Formula, Symmetry, System, Method, Surface energy γ [J/m^2]
MgLaPd4In2(11-20), R-3m, 4.5-Å-thick slab, r2SCAN, 1.04